We ran LAK with a full core hole on r²SCAN geometries on an O atom (of a hydroxyl; neighbours In at 2.18 Å (which has 6 O), In at 2.20 Å (5 O), In at 2.33 Å (6 O); H at 0.971 Å; 0.97 Å from the defect) at interstitial H (charge +1; as a hydroxyl; nearest metals In at 2.7 Å, In at 2.7 Å, In at 2.8 Å, Ga at 3.1 Å and In at 3.5 Å) in amorphous InGaO_x (In/Ga = 3/1) (remark: such values missed their lab check; a learned potential made the glass) and found that its chemical shift of the O K absorption edge onset vs. the same atom with the defect absent is 2.45 eV and its shift in the center of gravity of the O K-edge absorption relative to the same atom without the defect is 0.83 eV.

We ran r²SCAN on HSE06 geometries on Ga on As's site next to Te on As's site in zinc-blende GaAs (F-43m) (charge 0, spin 1/2, about Cs symmetry, nucleus: Ga with 4 As at 2.46 Å, 6.18 Å from the atom with the most spin) and found that its spin density integrated over the atom's Voronoi cell is 0.022 electrons.

We ran HSE06 hybrid DFT on Y on La's site next to a vacancy of O in hexagonal La2O3 (P-3m1) (charge -1, spin 1/2, on the O site with 6 La at a mean 2.73 Å, about C1 symmetry, nucleus: La with 7 O at 2.31 to 2.76 Å, 6.74 Å from the atom with the most spin) (remark: this charge is never the stable one; the defect's images may have set the spin's place; the isotropic part lacks core polarization) and found that its smallest-magnitude principal value of the ¹³⁹La hyperfine tensor is 17.1 MHz, its middle eigenvalue of the ¹³⁹La hyperfine interaction tensor (ordered by absolute value) is 17.7 MHz and its ¹³⁹La A-tensor principal component (largest in magnitude) is 18.3 MHz.

We ran rev-vdW-DF2 on a substitutional iridium impurity on a host site 4.0 Å below the stepped (321) face of molybdenum (remark: this method missed its lab check on pure metals) and found that its ΔE_sub (Ir from Ir(s), Mo to Mo(s)) is 0.24 eV.